DFT results

## InAsS4 (I-4)
HSEsol results
net moment: 0.0 μB per atom

## B2FeO4 (C2/c, no. 15)
HSE06 results
calculated band gap: 3.6 eV

## P-AuBr, (001) face
r2SCAN+rVV10 results
semilocal electron affinity: 3.70 eV
semilocal ionisation energy: 5.51 eV

## AlCaMg11 (C2/m, no. 12), (010) face
r2SCAN results
surface energy: 0.8 J/m²

## Ge23O48Ru (C2, no. 5)
r2SCANh results
calculated band gap: 2.5 eV

## Sb2Sc3Se (Immm, no. 71)
r2SCAN+rVV10, for its lowest face results
surface energy: 0.69 J/m²
work function: 3.70 eV

## Hf5MnZn4 (P4/mmm), (105) surface, no spin
r2SCAN results
surface energy: 2.0 J/m²

## AsErPt (P63/mmc, no. 194)
r2SCAN results
volume: 20 Å³ per atom

## As3SeTh4 (Pmmm, no. 47)
r2SCAN+rVV10 results
energy of formation: -1.6 eV per atom

## Pd2ThY (Pmc21, no. 26)
r2SCAN results
energy of formation: -0.9 eV per atom

## Co6InSc12 (Im-3, no. 204), (321) face
r2SCAN results
work function: 3.6 eV

## Hf2Zn (I4/mmm, no. 139)
r2SCAN+rVV10 results
elongation of the equilibrium shape: 1
flatness of the equilibrium shape: 1.06
share of the equilibrium shape on its main form of face: 27.4 %
mean surface energy of the equilibrium shape: 2.24 J/m²
formation energy of a 5 nm particle: 0.128 eV per atom
sphericity of the equilibrium shape: 0.97

## Pd5Sc6Tc (Cmmm, no. 65)
r2SCAN results
net moment: 0.0 μB per atom

## Tb2SeS (R-3m)
r2SCAN results
energy of formation: -2.2 eV per atom

## AuBe2Ru (Fm-3m, no. 225)
r2SCAN results
net moment: 0.0 μB per atom

## Au6Cs12Sn (Im-3, no. 204)
r2SCAN results
density: 4.79 g/cm³
energy above competing phases: 39 meV/atom
cohesive energy: 1.93 eV/atom
states at Fermi level: 0.17 per eV per atom

## MgBe2P2 (P-3m1)
r2SCAN+rVV10 results
bulk modulus: 95 GPa

## AlBeIr2 (Fm-3m, no. 225), (100) face
r2SCAN results
work function: 4.5 eV

## MoNTa (P4/nmm, no. 129), (001) face, slab: large
r2SCAN results
adsorption energy of NH3 by r2SCAN: -0.93 eV

## Mg2MnO8P2 (P21/c, no. 14)
r2SCAN+U results
calculated least direct gap: 4.13 eV

## Al4GeSb2Se (I-42m, no. 121)
the study of doping limits (r2SCAN+rVV10, against HSE06's band edges) results
n-type doping limit below the conduction-band bottom: 0.49 eV
p-type doping limit above the valence-band top: 0.57 eV

## GaMoO4 (I41md)
r2SCAN+U, Reuss's bound at 300 K results
Reuss bulk modulus at 300 K by r2SCAN+U: 213.2 GPa

## Zr4Zn2O (Fd-3m), (111) surface
RPBE results
adsorption energy of H by RPBE: -1.08 eV

## Hf3N5Sc3 (Cm, no. 8)
r2SCAN results
density: 8.89 g/cm³
energy above competing phases: 49 meV/atom
cohesive energy: 6.95 eV/atom
states at Fermi level: 0.31 per eV per atom

## TiO2-II (Pbcn), (111) surface
r2SCAN results
ionization potential: 7.5 eV
experiment: TiO2 (anatase, I41/amd): ionisation energy 7.3 eV (valence band maximum relative to vacuum)

## In3Rh4Sc (I4/mmm, no. 139), (114) face
LDA results
work function: 4.7 eV

## As3AuGe2 (Cc, no. 9)
r2SCAN+rVV10 results
net moment: 0.0 μB per atom

## NO2Zr8 (P-3m1, no. 164)
r2SCAN+rVV10 results
shear modulus: 37 GPa
Young's modulus: 102 GPa

## CCo3Zn (Pm-3m, no. 221), (100) face
RPBE results
adsorption energy of N by RPBE: -0.21 eV

## Pb8HfTi15O48 (Cm)
B3LYP results
calculated band gap: 2.5 eV

## Pt8Re2Rh (C2/m, no. 12)
r2SCAN results
density: 20.51 g/cm³
energy above competing phases: -3 meV/atom
cohesive energy: 6.11 eV/atom
states at Fermi level: 0.78 per eV per atom

## Ga(SH)S (Pca21)
r2SCAN+rVV10 results
volume: 19 Å³ per atom